Simulation summary

Compound  Symmetry  Case  Functional  Remark  Result
TiGaAl2Sb4  P-4m2  -  PBE  doubtful  density of states within about 0.4 eV of the Fermi energy 0.416 states/eV per atom; spin polarization around the Fermi energy 86.29 %
Sc2ZrAs2Se2  Pmmm  -  PBEsol  -  density of states within about 0.4 eV of the Fermi energy 0.364 states/eV per atom
hcp Nb  -  -  r2SCAN  -  density of states within about 0.4 eV of the Fermi energy 1.305 states/eV per atom
Mo$_2$NbTaS$_8$  Pm  1 + 1 superlattice  rVV10  -  density of states within about 0.4 eV of the Fermi energy 0.535 states/eV per atom; G$_H$ 32.59 GPa; aggregate Young's modulus Y (VRH) 81.71 GPa; Poisson's ratio (Voigt–Reuss–Hill average) 0.254
PtPdZr$_2$Si$_4$  Pm  2 + 2 superlattice  PBEsol  -  density of states within about 0.4 eV of the Fermi energy 0.327 states/eV per atom
ZrIn  Pnma  -  PBEsol  -  density of states within about 0.4 eV of the Fermi energy 0.733 states/eV per atom
InMnNiCu  P4/nmm  1 + 1 superlattice  LDA  -  density of states within about 0.4 eV of the Fermi energy 0.570 states/eV per atom; spin polarization around the Fermi energy -28.14 %; largest local magnetic moment (spin contribution) 3.371 Bohr magnetons
ordered W$_{0.25}$Mo$_{0.75}$  P4/mmm  -  optB88-vdW  -  density of states within about 0.4 eV of the Fermi energy 0.609 states/eV per atom
MoZr$_2$HfC$_2$N$_2$  Pm  2 + 2 superlattice  PBEsol  -  density of states within about 0.4 eV of the Fermi energy 0.423 states/eV per atom
WHfC  P3m1  -  WC  -  density of states within about 0.4 eV of the Fermi energy 0.442 states/eV per atom
Ge$_4$S$_3$Se$_4$Te  P3m1  -  LDA  -  density of states within about 0.4 eV of the Fermi energy 0.366 states/eV per atom
WTaTi  Imma  -  r2SCAN  doubtful  density of states within about 0.4 eV of the Fermi energy 0.756 states/eV per atom
PdPtGeSi  Pm  1 + 1 superlattice  PBE  -  density of states within about 0.4 eV of the Fermi energy 0.271 states/eV per atom
ordered Zr$_{0.5}$Ti$_{0.5}$  P-6m2  3 + 3 superlattice  PBEsol  -  density of states within about 0.4 eV of the Fermi energy 1.205 states/eV per atom
NiFeHf  Imma  1 + 1 superlattice  LDA  -  density of states within about 0.4 eV of the Fermi energy 1.114 states/eV per atom; spin polarization around the Fermi energy -31.45 %; largest local magnetic moment (spin contribution) 1.505 Bohr magnetons
Pb$_2$CSi  P-4m2  -  r2SCAN+D3(BJ)  -  density of states within about 0.4 eV of the Fermi energy 0.212 states/eV per atom
MnP-type PdSi  Pnma  -  PBEsol  -  density of states within about 0.4 eV of the Fermi energy 0.258 states/eV per atom
Pd$_2$SrGe$_2$  I4/mmm  -  LAK  -  density of states within about 0.4 eV of the Fermi energy 0.516 states/eV per atom
Al$_2$Ni$_2$Cu$_3$Ag  Pmm2  -  PBEsol  -  density of states within about 0.4 eV of the Fermi energy 0.462 states/eV per atom
SnIn$_5$AgCu  P4mm  1 + 1 superlattice  PBEsol  -  density of states within about 0.4 eV of the Fermi energy 0.376 states/eV per atom
PtIr  R-3m  1 + 1 superlattice  LDA (VWN)  -  density of states within about 0.4 eV of the Fermi energy 1.297 states/eV per atom; unscreened plasma energy averaged over polarisation directions 8.562 eV; intraband plasma frequency ω$_p$ (E ∥ ab) 8.399 eV; ħω_p,c 8.878 eV; direction-averaged ρλ 4.122 10⁻¹⁶ Ω m²; resistivity–mean free path product in the basal plane 4.250 10⁻¹⁶ Ω m²
NiPtSi$_2$  Pmc2$_1$  -  PBE  -  density of states within about 0.4 eV of the Fermi energy 0.262 states/eV per atom
PdNiCo$_6$  Pmm2  1 + 1 superlattice  r2SCAN+rVV10  -  density of states within about 0.4 eV of the Fermi energy 0.825 states/eV per atom; spin polarization around the Fermi energy -69.15 %; largest local magnetic moment (spin contribution) 1.893 Bohr magnetons
BiPd$_2$Co$_2$SbAs$_2$  Pmm2  2 + 2 superlattice  PBEsol  -  density of states within about 0.4 eV of the Fermi energy 0.666 states/eV per atom